First-principles data

Ti3Nb3C4Si2 (P3m1, no. 156) | vdW-DF-cx (remark: doubtful: it includes the strain energy of another functional's geometry) | energy of formation: -0.8 eV per atom
InAlPSb (R3m, no. 160) | r2SCAN+SOC (remark: doubtful: it includes the strain energy of another functional's geometry) | energy of formation: -0.3 eV per atom
AuIn2Sn (I-4m2, no. 119) | r2SCAN meta-GGA | energy of formation: 0.1 eV per atom
AuCuSb2 (Amm2) | PET-OMat-S (machine-learned potential) | energy of formation: 0.0 eV per atom
PdZn3 (P63/mmc) | OFR2 | energy of formation: -0.3 eV per atom
Hf2Nb2CN3 (P4/mmm, no. 123) | DFT (PBEsol) | energy of formation: -1.4 eV per atom
VMoN (Imma) | WC | energy of formation: -0.9 eV per atom
vacancy-ordered double perovskite cesium hexabromozirconate | PET-OMat-S (machine-learned potential) | energy of formation: -1.8 eV per atom [experiment: formation enthalpy = -1665 kJ/mol (298 K)]
Ba4LiAg3P4 (Imm2, no. 44) | HSE06 hybrid DFT | energy of formation: -0.9 eV per atom
MoIn4 (Im-3m, no. 229) | HSE06 hybrid DFT | energy of formation: 0.0 eV per atom
Pb4As2ClBr (P2/m, no. 10) | DFT-LDA (remark: doubtful: it includes the strain energy of another functional's geometry) | energy of formation: -0.5 eV per atom
PtIn4 (Pm-3m, no. 221) | SCAN (remark: doubtful: it includes the strain energy of another functional's geometry) | energy of formation: -0.2 eV per atom
SrScSb (I4/mmm, no. 139) | revTPSS (remark: doubtful: it includes the strain energy of another functional's geometry) | energy of formation: -0.9 eV per atom
KAgTe (P-6m2, no. 187) | RPA@r2SCAN | energy of formation: -0.7 eV per atom
CdZn5SSe5 (Cm, no. 8) | rev-vdW-DF2 | energy of formation: -0.7 eV per atom
Hf2Zr2Se3S2Te3 (Pm) | HSE06+D3(BJ) | energy of formation: -1.4 eV per atom